Simulation summary

When InGa₂P₂As (P3m1) is calculated with DFT-PBEsol, the direction-averaged hole mass mh (harmonic mean) is 0.121 m_e.
We ran DFT-PBEsol on Na₂CaNI (P4/mmm) (-3% strain applied along the [100] axis) (remark: doubtful: it includes the strain energy of another functional's geometry) and found that its total energy per atom referenced to zero strain is -0.568 meV atom⁻¹.
When Hf₂ZrSnO₈ (Pmm2) is calculated with DFT-PBE (remark: doubtful: it includes the strain energy of another functional's geometry), the formation enthalpy is -3.0 eV atom⁻¹.
When a sheet of GaSe (+1.6% uniaxial strain along a shortest lattice vector, other dimensions held) is calculated with PET-MAD-S 1.6+D3(BJ) (machine-learned potential), the lowest optical phonon frequency at Γ (imaginary shown as negative) is 53.20 cm⁻¹.
When ZrCrN2 (P4/mmm) is calculated with DFT-PBE, the DOS within ~0.2 eV of EF is 0.372 states/eV per atom, the ⟨vF⟩ is 5.528 10⁵ m/s, the spin polarization P close to the Fermi level is 25.36 % and the maximum site-projected spin moment is 2.788 μB.
We ran DFT-PBE on Pt3Hg3In2 (Pm) and found that its atomic volume is 21 Å^3/atom.
When TaWSSe3 (P3m1) (-3% uniaxial strain along [11-20], other dimensions held) is calculated with PBE+D3(BJ), the DOS within ~0.2 eV of EF is 0.447 states/eV per atom, the total energy per atom referenced to zero strain is 11.35 meV atom⁻¹ and the uniaxial normal stress (compression negative) is -6.324 GPa.
When Mn₂Cr₃FeO₈ (R3̄m) is calculated with PBE+U, the magnetic moment per atom is 0.3 Bohr magnetons per atom. Experimentally, MnFe0.5Cr1.5O4 (alloy, spinel, Fd-3m) has a saturation moment per atom of 0.111 μB.